Relaxed structures from a DFT study of an O vacancy near the interface of amorphous Al2O3 on amorphous SiO2

They can include metastable forms and reference structures, such as a clean host or a free molecule. Learned potentials proposed many of the starting structures, and made any amorphous part.

A reaction's end (Al52H2O147Si35), relaxed in HSE06:
236
Lattice="11 0 0 0 11 0 0 0 24.3453" pbc="T T T"
Al 2.379 8.215 0.122
Al 5.221 1.027 0.218
Al 2.474 3.045 0.241
O 2.866 6.288 0.189
Si 7.067 7.378 0.17
O 4.194 8.572 0.309
Si 8.899 5.142 0.438
O 1.104 1.99 0.533
Al 6.001 4.768 0.603
O 3.981 2.228 0.703
Al 1.042 0.195 0.79
O 2.414 10.083 0.758
Al 10.537 2.825 0.93
O 6.047 6.517 1.15
O 9.367 1.627 1.17
O 7.656 4.35 1.206
Al 9.774 7.764 1.153
O 8.008 8.312 1.159
O 9.518 6.054 1.676
O 1.793 7.758 1.75
Al 4.003 9.752 1.728
O 5.08 0.171 1.791
O 2.616 4.065 1.761
Al 2.356 6.014 1.97
O 5.436 4.14 2.137
Al 4.037 3.14 2.331
O 10.419 8.65 2.449
O 10.903 3.651 2.453
O 0.672 10.844 2.511
Al 8.47 1.29 2.55
Al 7.25 9.162 2.647
O 5.585 8.559 2.685
O 7.433 10.885 2.742
Al 5.373 6.788 2.847
Al 1.303 9.124 2.809
Al 7.115 4.134 3.026
Al 10.291 5.251 3.08
O 7.085 2.299 3.186
O 3.681 6.374 3.184
O 3.065 9.75 3.223
Al 5.85 0.913 3.275
O 1.158 5.562 3.3
O 4.408 2.06 3.674
Al 1.238 3.706 3.669
O 8.773 4.321 3.811
Al 0.36 0.83 3.905
O 9.649 1.402 3.894
O 1.658 1.987 3.941
O 6.396 5.71 3.908
O 8.119 8.434 3.96
Al 10.039 8.217 4.13
O 9.908 6.485 4.284
O 0.847 8.552 4.439
O 2.798 4.034 4.481
Al 3.76 10.244 4.734
O 5.46 10.84 4.681
Al 2.943 5.776 4.779
Al 3.191 2.321 5.044
Al 9.392 2.719 5.093
O 10.985 3.582 5.189
Al 9.008 5.453 5.423
H 9.738 9.169 5.474
O 0.301 10.982 5.467
O 3.003 0.557 5.648
Al 7.531 8.383 5.625
Al 6.112 6.013 5.728
O 3.285 8.847 5.71
O 4.351 5.662 5.808
O 5.833 7.826 5.947
O 8.45 3.846 6.125
O 7.879 6.654 6.054
Al 1.481 8.297 6.056
O 7.851 10.13 6.092
Al 6.364 0.115 6.246
O 1.974 6.582 6.156
Al 9.576 10.789 6.19
O 9.534 1.555 6.479
Al 1.605 0.149 6.64
O 6.554 1.75 6.609
O 3.564 2.951 6.736
O 10.286 5.576 6.686
H 10.849 7.988 6.687
Al 10.978 4.013 6.924
Al 4.525 8.562 6.888
O 6.134 4.655 6.977
Al 7.172 3.24 7.143
O 5.486 10.005 7.238
Al 4.383 4.538 7.279
O 1.619 9.574 7.487
O 1.547 4.244 7.645
O 1.27 1.519 7.673
Al 1.934 5.934 7.849
Al 10.036 6.899 7.795
O 9.952 10.713 7.953
Al 10.508 1.438 8.221
Al 2.512 2.827 8.245
O 10.165 3.208 8.312
O 3.614 5.868 8.348
O 8.882 8.175 8.409
O 0.595 6.81 8.649
O 3.971 8.729 8.579
O 8.834 5.771 8.785
O 7.42 3.37 8.94
O 4.336 3.646 9.001
Al 5.671 9.585 8.977
Al 8.921 9.809 9.038
Al 2.403 9.363 9.088
O 7.284 10.39 9.235
Al 9.037 4.106 9.333
Al 7.855 7.098 9.379
O 6.283 7.913 9.569
O 5.041 0.074 9.748
O 2.019 2.707 9.95
Al 5.906 3.653 9.861
O 2.429 10.825 10.047
O 10.854 1.079 10.065
Al 3.813 5.316 10.151
O 1.918 5.382 10.272
O 5.699 5.285 10.431
Al 0.823 6.778 10.408
O 1.961 8.176 10.398
Al 6.667 0.609 10.497
O 9.586 9.88 10.626
Al 1.591 1.224 10.792
O 8.307 1.191 10.823
O 9.806 4.157 10.882
Si 9.685 0.41 11.067
O 5.963 2.385 11.109
O 7.875 6.805 11.107
O 4.099 6.867 11.135
Al 5.952 6.963 11.202
Al 4.042 10.8 11.166
Al 1.664 3.902 11.339
O 10.428 7.232 11.261
Si 3.023 7.951 11.681
O 3.439 4.085 11.764
O 5.859 10.889 11.948
O 3.739 9.305 11.966
O 3.133 0.963 12.124
O 0.982 2.322 12.17
O 7.622 3.958 12.222
Si 9.127 7.059 12.165
Si 9.202 4.26 12.376
O 10.217 0.577 12.585
Si 6.489 2.921 12.611
O 0.985 4.898 12.643
O 2.09 7.297 12.809
O 6.102 7.749 12.768
O 9.279 5.715 13.047
O 8.659 8.227 13.173
Si 10.797 1.94 13.251
O 9.761 3.14 13.363
O 5.39 3.794 13.415
Si 3.788 3.973 13.36
Si 6.162 0.214 13.504
O 6.947 1.645 13.492
Si 1.714 5.921 13.623
Si 3.306 1.069 13.752
Si 7.151 8.388 13.799
O 3.167 2.648 14.076
O 3.139 5.255 14.116
O 6.969 9.989 14.119
O 4.737 0.481 14.21
O 2.219 0.172 14.526
O 0.154 1.632 14.779
O 0.726 6.36 14.801
O 7.055 7.694 15.253
Si 1.078 0.599 15.592
O 0.272 10.337 16.14
Si 10.984 6.503 16.212
O 9.796 5.421 16.442
O 10.34 7.976 16.416
O 1.756 1.353 16.819
Si 6.856 7.818 16.843
O 5.381 7.277 17.227
Si 10.681 9.32 17.244
O 1.113 6.296 17.332
O 7.079 9.394 17.288
O 8.138 1.175 17.622
O 7.78 6.701 17.561
O 1.691 3.77 17.705
Si 8.819 5.487 17.744
O 8.156 3.989 17.925
O 3.196 8.33 17.919
O 9.429 9.968 18.009
Si 1.827 2.238 18.14
Si 7.943 10.568 18.062
Si 1.842 5.256 18.301
O 3.4 5.702 18.306
Si 4.208 7.118 18.292
O 0.696 8.971 18.435
Si 7.985 2.512 18.601
O 3.257 1.993 18.856
O 9.712 5.996 18.997
Si 2.186 8.982 18.991
O 0.702 1.749 19.216
O 6.509 2.264 19.256
O 2.596 10.498 19.259
O 7.238 10.729 19.523
O 1.094 5.249 19.748
O 4.727 7.284 19.834
Si 3.286 0.778 19.927
O 9.025 2.477 19.866
O 4.793 0.418 20.241
Si 6.313 0.914 20.154
Si 10.639 5.743 20.297
O 2.326 8.088 20.337
Si 0.743 1.403 20.813
Si 3.674 7.537 21.048
O 9.731 4.719 21.148
O 2.327 1.209 21.184
O 10.886 0.117 21.252
Si 9.533 3.148 21.265
O 10.912 6.924 21.328
O 0.018 2.594 21.624
O 6.652 1.225 21.668
O 3.438 6.214 21.932
O 4.273 8.701 21.989
O 9.902 9.03 22.254
O 8.476 2.86 22.452
Si 10.978 7.872 22.623
Si 10.12 10.582 22.594
O 8.693 0.282 22.881
Si 7.662 1.519 22.874
O 1.487 8.289 22.998
O 2.514 4.047 23.216
Si 3.452 5.346 23.291
Si 5 9.143 23.327
O 6.417 8.327 23.425
O 5.051 10.712 23.469
O 4.971 4.863 23.616
O 7.963 6.168 23.879
O 10.978 10.668 23.931
O 10.404 7.264 24.01
O 6.74 1.774 24.182
O 10.017 4.168 24.267

A reaction's end (Al52H2O147Si35), relaxed in HSE06:
236
Lattice="11 0 0 0 11 0 0 0 24.3453" pbc="T T T"
O 2.863 6.321 0.14
Al 2.361 8.223 0.091
Al 5.219 1.065 0.215
Al 2.481 3.017 0.213
Si 7.115 7.449 0.337
O 1.074 1.98 0.444
O 4.157 8.649 0.402
Si 8.887 5.161 0.466
Al 5.956 4.823 0.616
O 2.298 10.169 0.638
O 3.964 2.22 0.736
Al 0.889 0.214 0.755
Al 10.515 2.842 0.811
O 9.393 1.601 1.096
O 7.612 4.371 1.176
O 6.03 6.553 1.206
Al 9.851 7.697 1.278
O 8.102 8.257 1.385
Al 3.776 9.989 1.584
O 2.572 4.067 1.7
O 9.594 5.979 1.718
O 1.785 7.792 1.727
O 5.083 0.139 1.758
Al 2.395 6.05 1.914
O 5.392 4.124 2.116
O 10.971 3.67 2.292
Al 3.97 3.185 2.439
Al 8.468 1.238 2.464
O 0.643 10.812 2.508
O 10.465 8.545 2.626
O 7.467 10.825 2.71
Al 1.26 9.096 2.842
Al 5.443 6.743 2.945
Al 7.459 9.108 2.937
Al 7.063 4.066 2.976
O 7.066 2.241 3.082
O 3.719 6.381 3.13
O 5.909 8.387 3.116
Al 5.88 0.846 3.234
Al 10.348 5.134 3.159
O 3.052 9.762 3.167
O 1.282 5.587 3.302
Al 1.301 3.688 3.492
O 4.389 1.938 3.638
O 8.73 4.233 3.691
O 9.676 1.441 3.77
Al 0.316 0.789 3.912
O 6.388 5.556 3.94
O 1.577 1.981 4.009
O 2.963 3.917 4.202
O 9.888 6.382 4.298
Al 10.154 8.076 4.348
O 8.416 8.628 4.361
Al 2.911 5.681 4.634
O 0.9 8.587 4.553
Al 3.822 10.244 4.662
O 5.488 10.86 4.689
Al 9.428 2.866 4.778
O 10.916 3.947 4.814
Al 3.179 2.233 5.002
Al 9.03 5.314 5.423
O 0.176 10.901 5.486
O 2.929 0.463 5.598
O 8.088 0.194 5.74
O 4.279 5.52 5.731
Al 6.062 5.859 5.734
O 3.446 8.822 5.654
Al 7.571 8.123 5.856
O 8.336 3.681 5.999
O 5.84 7.633 6.014
Al 1.784 8.263 6.009
O 7.842 6.391 6.073
O 1.932 6.517 6.063
Al 6.443 0.277 6.22
O 10.239 2.089 6.241
Al 9.644 0.433 6.304
H 10.161 7.9 6.323
Al 1.548 0.075 6.622
O 3.459 2.915 6.661
O 10.217 5.348 6.77
O 6.214 1.83 6.871
Al 10.822 3.692 6.861
Al 4.68 8.595 6.857
H 8.002 9.071 6.998
O 6.047 4.634 7.064
Al 7.099 3.236 7.167
Al 4.292 4.461 7.226
O 5.722 9.974 7.17
O 1.62 9.452 7.427
O 1.415 4.06 7.568
Al 1.778 5.77 7.711
O 1.397 1.337 7.828
Al 9.912 6.776 7.755
O 9.902 0.061 8.037
Al 2.532 2.766 8.274
O 3.446 5.733 8.297
O 10.131 3.083 8.498
O 0.549 6.802 8.495
O 4.052 8.776 8.507
Al 10.819 1.478 8.701
O 9.13 8.136 8.69
O 8.773 5.727 8.825
Al 5.798 9.597 8.942
O 7.397 3.354 8.966
O 4.223 3.525 8.973
Al 9.011 9.85 9.047
Al 2.474 9.35 9.055
O 7.375 10.411 9.271
Al 9 4.069 9.417
Al 7.939 7.125 9.493
O 6.344 7.918 9.6
O 5.109 0.037 9.738
Al 5.828 3.602 9.805
O 1.884 2.661 9.978
O 2.498 10.8 10.047
Al 3.696 5.271 10.127
O 1.788 5.358 10.271
Al 0.747 6.795 10.275
O 1.937 8.156 10.319
O 10.972 0.949 10.369
O 5.589 5.226 10.384
Al 6.717 0.605 10.519
O 9.614 9.847 10.683
O 9.844 4.124 10.948
O 8.353 1.148 10.971
Al 1.717 1.179 10.958
O 5.972 2.36 11.085
O 4.044 6.835 11.078
O 7.837 6.681 11.175
Al 5.907 6.907 11.178
O 10.392 7.157 11.247
Al 4.105 10.743 11.153
Si 9.694 0.32 11.268
Al 1.53 3.893 11.358
Si 2.974 7.919 11.636
O 3.341 4.057 11.727
O 3.717 9.257 11.934
O 5.857 10.878 11.957
O 3.181 0.917 12.134
O 7.644 3.926 12.229
Si 9.114 6.992 12.194
O 1.008 2.273 12.307
Si 9.221 4.221 12.439
Si 6.477 2.919 12.586
O 0.93 4.856 12.708
O 6.066 7.728 12.741
O 10.198 0.507 12.79
O 2.043 7.278 12.766
O 9.287 5.677 13.113
O 8.635 8.187 13.164
O 5.365 3.834 13.319
Si 3.757 3.972 13.312
Si 10.806 1.904 13.375
O 9.749 3.092 13.43
Si 6.153 0.199 13.517
O 6.888 1.655 13.51
Si 1.687 5.918 13.616
Si 3.32 1.052 13.776
Si 7.12 8.358 13.777
O 3.212 2.635 14.069
O 3.127 5.256 14.077
O 6.973 9.967 14.1
O 4.727 0.421 14.238
O 2.194 0.183 14.52
O 0.74 6.395 14.813
O 0.158 1.654 14.916
O 7.02 7.677 15.238
Si 1.117 0.6 15.661
Si 0.003 6.51 16.229
O 0.341 10.33 16.23
O 10.356 7.98 16.447
O 9.823 5.418 16.456
O 1.87 1.346 16.848
Si 6.859 7.804 16.833
O 5.384 7.275 17.237
O 1.143 6.294 17.335
Si 10.703 9.306 17.301
O 7.103 9.378 17.278
O 7.785 6.683 17.538
O 8.14 1.156 17.601
O 1.708 3.768 17.715
Si 8.835 5.484 17.75
O 8.181 3.979 17.931
O 3.198 8.322 17.941
O 9.443 9.963 18.042
Si 7.954 10.555 18.062
Si 1.864 2.244 18.166
Si 1.856 5.254 18.315
O 3.413 5.702 18.343
Si 4.221 7.119 18.312
O 0.695 8.924 18.504
Si 7.99 2.491 18.583
O 3.278 2.034 18.923
O 9.716 6.02 19.006
Si 2.202 8.991 19.014
O 0.72 1.732 19.214
O 6.504 2.248 19.222
O 2.582 10.528 19.202
O 7.246 10.725 19.521
O 9.027 2.421 19.847
O 1.091 5.245 19.75
O 4.76 7.3 19.845
Si 3.288 0.767 19.933
Si 6.299 0.905 20.131
O 4.792 0.363 20.205
Si 10.633 5.723 20.308
O 2.393 8.163 20.392
Si 0.741 1.369 20.811
O 9.703 4.675 21.102
Si 3.722 7.538 21.073
O 10.864 0.095 21.244
O 2.32 1.153 21.198
Si 9.533 3.106 21.24
O 10.925 6.841 21.402
O 6.582 1.262 21.649
O 0.025 2.573 21.61
O 3.413 6.183 21.881
O 4.385 8.594 22.096
O 9.887 8.973 22.189
O 8.488 2.8 22.427
Si 10.053 10.526 22.546
Si 10.978 7.861 22.643
O 8.607 0.204 22.779
Si 7.634 1.486 22.835
O 1.494 8.309 22.962
O 2.528 4.036 23.197
Si 3.445 5.346 23.256
Si 5.023 9.178 23.426
O 4.947 10.754 23.47
O 4.97 4.907 23.599
O 6.483 8.487 23.66
O 10.837 10.612 23.928
O 7.997 6.274 23.966
O 10.456 7.341 24.086
O 6.758 1.74 24.17
O 9.943 4.184 24.185
